Simulation summary

With ωB97M-V//ωB97X-D3(BJ), we obtain for the gas-phase dissociation Htriaz⁻ → (CH3)2CHNNNH + iPr⁻ (parent molecule: 1,3-diisopropyltriazene) (remark: not checked against measurements; more diffuse functions might bind the anion more; the ion is at best metastable) a fragmentation energy at 0 K of 2.96 eV.
With ωB97M-V//ωB97X-D3(BJ), we obtain for the gas-phase dissociation IrBr(CO)2⁻ → IrBr(CO)⁻ + CO (remark: not checked against measurements) a fragmentation energy at 0 K of 1.15 eV.